Calculated properties

[B3LYP-D4/C-PCM with no outer waters] [WO2(C3H3O4)2(OH)]⁻ anion in water, distorted octahedral, singlet, ligand bound by 3 carboxyl O, protonated at carboxyl O ×2; ligand, in any protonation state: malonate: shortest bond length from W to the ligand's carboxyl O = 2.031 Å, longest bond length from W to the ligand's carboxyl O = 2.327 Å, bond length from W to oxo = 1.739 Å, bond length from W to hydroxide = 1.904 Å